DFT results

Compound	System	Functional	Remark	Result
non-crystalline HfO2 carrying 6.7 OH per nm² of surface	O atom (in Cl4MoO; bonded to Mo) of reacted MoOCl4 (split into Cl3MoO (on O) and Cl (on Hf)), surface coverage 0.84 nm⁻²	HSE06 ΔSCF on r²SCAN+rVV10 geometries	its lab check passed, but had no case like this; one small patch, and a learned potential made the glass; other products may be lower; less sure, as electrons probably drifted into a level that the hole pulls down	O 1s BE (vs. E_vac of the adsorbate-free surface, one-point calibration to experiment) 536.32 eV; oxygen 1s core-electron binding energy shift (ΔCEBE) from the same level in the substrate 1.97 eV
α-SiO2(0001) (quartz) with 9.7 geminal Si–OH groups per nm²	surface O atom (bonded to H and Si, and to Ga of the adsorbate; donating an H bond to O; 0.2 Å below the adsorbate-free surface's top heavy atom) beside intact adsorbed GaMe3, surface coverage 0.70 nm⁻²	HSE06 ΔSCF on r²SCAN+rVV10 geometries	its lab check passed, but had no case like this	O 1s BE (vs. E_vac of the adsorbate-free surface, one-point calibration to experiment) 538.31 eV; oxygen 1s core-electron binding energy shift (ΔCEBE) from the same level in the substrate 0.33 eV
silicon (100) surface in the 2×1 reconstruction with one hydrogen atom bonded to each dimer atom	O atom (in C5H6F3O2; bonded to H and C; donating an H bond to O) of reacted trifluoroacetylacetone (enol) (turned into C5H6F3O2 (with H from the slab, on Si)), surface coverage 0.85 nm⁻²	HSE06 ΔSCF on r²SCAN+rVV10 geometries	its lab check passed, but had no case like this; other products may be lower	O 1s BE (vs. E_vac of the adsorbate-free surface, one-point calibration to experiment) 537.61 eV
non-crystalline Al2O3 carrying 7.2 OH per nm² of surface	surface O atom (bonded to H and Al, and to Hf of the adsorbate; donating an H bond to Cl; 0.6 Å below the adsorbate-free surface's top heavy atom) beside intact adsorbed HfCp2Cl2, surface coverage 0.90 nm⁻²	r²SCAN ΔSCF on r²SCAN+rVV10 geometries	its lab check passed, but had no case like this; one small patch, and a learned potential made the glass; the surface is metastable, as it has a lower form	O 1s BE (vs. E_vac of the adsorbate-free surface, one-point calibration to experiment) 536.76 eV; oxygen 1s core-electron binding energy shift (ΔCEBE) from the same level in the substrate 0.73 eV; initial-state component of the O 1s binding energy shift with respect to the substrate line 0.62 eV; O 1s final-state shift vs. the substrate line 0.11 eV
clean amorphous InGaZnO4	O atom (bonded to Mo) of intact adsorbed MoO2Cl2, surface coverage 0.86 nm⁻²	PBEsol ΔSCF on r²SCAN+rVV10 geometries	its lab check passed, but had no case like this; one small patch, and a learned potential made the glass; partly dissociated, with a bond stretched by over 18%; at best metastable, as a reacted form is lower; less sure, as electrons probably drifted into a level that the hole pulls down	O 1s BE (vs. E_vac of the adsorbate-free surface, one-point calibration to experiment) 537.22 eV; oxygen 1s core-electron binding energy shift (ΔCEBE) from the same level in the substrate 1.13 eV
hydroxylated m-ZrO2(-111) slab with 4.5 bridge-bonded OH per nm² of surface	surface O atom (bonded to 2 Zr, and to Si of the adsorbate; 0.3 Å below the adsorbate-free surface's top heavy atom) beside the adsorbed product of the step O-H* + SiH2(NEt2)2 → O-SiH2(NEt2)* + HNEt2, surface coverage 0.75 nm⁻²	r²SCAN ΔSCF on r²SCAN+rVV10 geometries	its lab check passed, but had no case like this; the product may have lower forms	O 1s BE (vs. E_vac of the adsorbate-free surface, one-point calibration to experiment) 535.62 eV; oxygen 1s core-electron binding energy shift (ΔCEBE) from the same level in the substrate 0.96 eV; initial-state component of the O 1s binding energy shift with respect to the substrate line 0.30 eV; O 1s final-state shift vs. the substrate line 0.66 eV
amorphous Al2O3 between TiN(001) electrodes with 5.2 more O per nm²	O atom (bonded to 3 Al at 1.91 to 2.00 Å and 1 Ti at 2.04 Å; 2.0 Å into the amorphous Al2O3 from the electrode's outer plane) in a stack	LAK ΔSCF on r²SCAN geometries	atoms' shifts narrowly missed their lab check; one small model of the interface; the stack has a lower, rebuilt form; the oxide's binding energies are probably too high	O 1s binding energy relative to the Fermi level, calibrated to one measured line 530.81 eV
W(001)/orthorhombic Hf0.5Zr0.5O2/W(001) stack with 6.0 extra O atoms per nm²	O atom (bonded to 2 W at 2.10 to 2.23 Å and 2 Hf at 2.19 to 2.40 Å; 1.6 Å into the orthorhombic Hf0.5Zr0.5O2 from the electrode's outer plane that the polarization points away from) in a stack	r²SCAN ΔSCF	atoms' shifts narrowly missed their lab check; one small model of the interface; the stack has a lower, rebuilt form; the oxide's binding energies are probably too high	O 1s binding energy relative to the Fermi level, calibrated to one measured line 530.17 eV
bare RuAl (110) substrate	O atom (in CO; bonded to C) of reacted Mo(CO)6 (split into C5MoO5 (on Al and Ru) and CO (on Al and Ru)), surface coverage 1.00 nm⁻²	RPBE ΔSCF on r²SCAN+rVV10 geometries	its lab check passed, but had no case like this; other products may be lower	O 1s binding energy (referenced to the Fermi level, calibrated to one measured line) 530.75 eV
pristine Ir(111)	O atom (in ClMoO2; bonded to Mo, and to Ir of the surface; one of 2 alike) of the adsorbed product of the step MoO2Cl2 → MoO2Cl* + Cl*, surface coverage 0.98 nm⁻²	r²SCAN ΔSCF on r²SCAN+rVV10 geometries	its lab check passed, but had no case like this; the product may have lower forms	O 1s binding energy (referenced to the Fermi level, calibrated to one measured line) 530.07 eV
(2×2)-O/Ru(0001) (0.25 ML, hcp hollow)	surface O atom (bonded to 3 Ru, and to Mo of the adsorbate; 0.1 Å above the adsorbate-free surface's top heavy atom) beside reacted MoOCl4 (split into Cl3MoO (on O and Ru) and Cl (on Ru)), surface coverage 0.99 nm⁻²	PBEsol ΔSCF on r²SCAN+rVV10 geometries	its lab check passed, but had no case like this; other products may be lower	O 1s binding energy (referenced to the Fermi level, calibrated to one measured line) 530.66 eV
gaseous 2,2,6,6-tetramethyl-3,5-heptanedione (enol) (Hthd)	O atom (bonded to C; accepting an H bond from O), isolated molecule	HSE06 ΔSCF on r²SCAN+rVV10 geometries	-	oxygen 1s ionisation energy referred to the vacuum level and calibrated against one measured line 536.93 eV; O 1s CLS relative to O coordinated to 2 H in an isolated H2O molecule -2.97 eV
OH/H-terminated GaN(10-10) (one OH on each top-layer Ga, one H on each top-layer N)	surface O atom (bonded to H and Ga; accepting an H bond from N; level with the surface's top heavy atom; one of 6 alike)	PBEsol ΔSCF on r²SCAN+rVV10 geometries	its lab check passed, but had no case like this	oxygen 1s ionisation energy referred to the vacuum level and calibrated against one measured line 536.26 eV